Simulation summary

zinc-blende boron nitride, Mg_B-Mg_B, charge 0, spin 1, about C2v symmetry, nucleus: N with 4 B at 1.54 to 1.58 Å, 2.38 Å from the atom with the most spin, mean of 4 alike by r²SCAN on HSE06 geometries (remark: probably depends on the cell's size) → CQ(¹⁴N) 0.41 MHz, local spin population from Voronoi analysis 0.038 electrons
wurtzite aluminum nitride, Si_Al-V_Al, charge 0, spin 1, about C1 symmetry, nucleus: N with 3 Al at 1.87 to 1.89 Å, with the most spin by r²SCAN on HSE06 geometries → CQ(¹⁴N) 5.05 MHz, local spin population from Voronoi analysis 0.762 electrons
hexagonal gallium nitride, Ir_Ga center, charge -1, spin 3/2, about C3v symmetry, nucleus: N with 3 Ga at 1.90 Å and 1 Ir at 2.11 Å, 2.11 Å from the atom with the most spin by r²SCAN on HSE06 geometries → CQ(¹⁴N) 0.07 MHz, local spin population from Voronoi analysis 0.158 electrons
Si2N2O [Cmc21], Mn on Si's site, charge +1, spin 1, about C1 symmetry, nucleus: N with 1 Mn at 1.76 Å and 2 Si at 1.76 Å, 1.76 Å from the atom with the most spin, the lower in isotropic coupling's size of 2 such by HSE06 (remark: the sign means little, as η is near 1) → CQ(¹⁴N) 1.79 MHz, EFG asymmetry (Vxx − Vyy)/Vzz 0.95